Computed values

[r2SCAN+rVV10 with independent particles and HSE06's gap, at long wavelengths] CsBr4Cl [No. 11]: independent-particle birefringence Δn in the long-wavelength limit = 0.676, static refractive index in the independent-particle approximation = 2.07
[r2SCAN+rVV10 with independent particles and HSE06's gap, at long wavelengths] Ba3NbAs3Se [No. 62]: independent-particle birefringence Δn in the long-wavelength limit = 0.234, static refractive index in the independent-particle approximation = 3.02
[r2SCAN+rVV10 with independent particles and HSE06's gap, at long wavelengths] Cs3TaSe4 [No. 62]: independent-particle birefringence Δn in the long-wavelength limit = 0.014, static refractive index in the independent-particle approximation = 2.08
[r2SCAN+rVV10 with independent particles and HSE06's gap, at long wavelengths] GaSbO4 [No. 14]: independent-particle birefringence Δn in the long-wavelength limit = 0.091, static refractive index in the independent-particle approximation = 1.94
[r2SCAN+rVV10 with independent particles and HSE06's gap, at long wavelengths] Sn2SeS [No. 31]: independent-particle birefringence Δn in the long-wavelength limit = 0.195, static refractive index in the independent-particle approximation = 3.68
[r2SCAN with independent particles and HSE06's gap, at long wavelengths] Zr3O3N2 [No. 63]: independent-particle birefringence Δn in the long-wavelength limit = 0.154, static refractive index in the independent-particle approximation = 2.25
[r2SCAN with independent particles and HSE06's gap, at long wavelengths] CuN3 [I41/amd]: independent-particle birefringence Δn in the long-wavelength limit = 1.064, static refractive index in the independent-particle approximation = 2.34
[r2SCAN+rVV10 with independent particles and HSE06's gap, at long wavelengths] RbSnCl3 [Cmcm]: independent-particle birefringence Δn in the long-wavelength limit = 0.127, static refractive index in the independent-particle approximation = 1.98
[r2SCAN with independent particles and G0W0's gap, at long wavelengths] BaAlSnH [No. 156]: independent-particle birefringence Δn in the long-wavelength limit = 0.481, static refractive index in the independent-particle approximation = 3.47
[r2SCAN+rVV10 with independent particles and HSE06's gap, at long wavelengths] In4Te3 [No. 58]: independent-particle birefringence Δn in the long-wavelength limit = 0.401, static refractive index in the independent-particle approximation = 4.04
[r2SCAN+rVV10 with independent particles and HSE06's gap, at long wavelengths] K3Cu3Sb2 [No. 166]: independent-particle birefringence Δn in the long-wavelength limit = 0.049, static refractive index in the independent-particle approximation = 2.82
[r2SCAN+rVV10 with independent particles and HSE06's gap, at long wavelengths] KZnAs [No. 194]: independent-particle birefringence Δn in the long-wavelength limit = 0.856, static refractive index in the independent-particle approximation = 2.81
[r2SCAN with independent particles and HSE06's gap, at long wavelengths] delafossite CuAlO2 [No. 166]: independent-particle birefringence Δn in the long-wavelength limit = 0.281, static refractive index in the independent-particle approximation = 2.14
[r2SCAN with independent particles and HSE06's gap, at long wavelengths] MgSn4O2(BO3)2 [P-4]: independent-particle birefringence Δn in the long-wavelength limit = 0.067, static refractive index in the independent-particle approximation = 2.02
[r2SCAN with independent particles and r2SCAN's gap, at long wavelengths] MgCdSn2P4 [No. 7]: independent-particle birefringence Δn in the long-wavelength limit = 0.041, static refractive index in the independent-particle approximation = 3.06
[r2SCAN with independent particles and HSE06's gap, at long wavelengths] CsMoAsO6 [No. 46]: independent-particle birefringence Δn in the long-wavelength limit = 0.081, static refractive index in the independent-particle approximation = 2.19
[r2SCAN+rVV10 with independent particles and HSE06's gap, at long wavelengths] BaGaGeH [No. 156]: independent-particle birefringence Δn in the long-wavelength limit = 0.701, static refractive index in the independent-particle approximation = 3.73
[r2SCAN+rVV10 with independent particles and r2SCAN+rVV10's gap, at long wavelengths] Cd2ZnTe3 [No. 5]: independent-particle birefringence Δn in the long-wavelength limit = 0.015, static refractive index in the independent-particle approximation = 2.81
[r2SCAN with independent particles and HSE06's gap, at long wavelengths] Sr2P2Se6 [No. 14]: independent-particle birefringence Δn in the long-wavelength limit = 0.084, static refractive index in the independent-particle approximation = 2.40
[r2SCAN+rVV10 with independent particles and HSE06's gap, at long wavelengths] Cd2SbBF4 [No. 19]: independent-particle birefringence Δn in the long-wavelength limit = 0.208, static refractive index in the independent-particle approximation = 2.11
[r2SCAN+rVV10 with independent particles and G0W0's gap, at long wavelengths] CaLa2GeCl4 [No. 166]: independent-particle birefringence Δn in the long-wavelength limit = 0.706, static refractive index in the independent-particle approximation = 2.90
[r2SCAN with independent particles and G0W0's gap, at long wavelengths] Sr2TiGeO6 [Fm-3m]: independent-particle birefringence Δn in the long-wavelength limit = 0.000, static refractive index in the independent-particle approximation = 2.04
[r2SCAN with independent particles and optB86b-vdW's gap, at long wavelengths] Bi(NH2)Se [Immm]: independent-particle birefringence Δn in the long-wavelength limit = 4.034, static refractive index in the independent-particle approximation = 4.38
[r2SCAN with independent particles and HSE06's gap, at long wavelengths] Ba2Cu2HgO4 [No. 12]: independent-particle birefringence Δn in the long-wavelength limit = 0.113, static refractive index in the independent-particle approximation = 2.08